DFT results

## reaction Sc(N(CH3)2)2* → Sc(CH3NCH2)(N(CH3)2)* + H* on Sc/Si-terminated ScSi(010) (axes c < a < b)
optB88-vdW//rev-vdW-DF2 results
remark: the same calculation in rev-vdW-DF2 missed its lab check; the barrier may be too low, as DFT didn't follow the whole path
activation energy (E_a) relative to the adsorbed reactant state: 0.55 eV

## the reaction SiI3* → SiI2* + I* on Mo/Si-terminated tetragonal MoSi2(110)
r2SCAN+rVV10//rev-vdW-DF2 results
remark: the same calculation in rev-vdW-DF2 missed its lab check
activation energy (E_a) relative to the adsorbed reactant state: 0.41 eV

## reaction Ru(acac)2(CO)2* → Ru(acac)(CO)2* + acac* on Ru(10-15) precovered with 1.2 acac per nm², 1.69 nm² cell, acac: acetylacetonate
optB88-vdW//rev-vdW-DF2 results
remark: the same calculation in rev-vdW-DF2 missed its lab check on clean surfaces' barriers; DFT didn't follow the whole path
activation energy (E_a) relative to the adsorbed reactant state: 0.51 eV
E_TS − E(gas-phase reactant): -2.49 eV

## reaction CH3OH* → CH3* + OH* on Ir(111) precovered with 2.5 Me-amd per nm², 1.61 nm² cell, Me-amd: N,N'-dimethylacetamidinate
r2SCAN+rVV10//rev-vdW-DF2 results
remark: the same calculation in rev-vdW-DF2 missed its lab check on clean surfaces' barriers; a lower path, on which other bonds change too, may exist
activation energy (E_a) relative to the adsorbed reactant state: 2.12 eV
reverse barrier referenced to the products adsorbed separately: 2.29 eV
E_TS − E(gas-phase reactant): 1.36 eV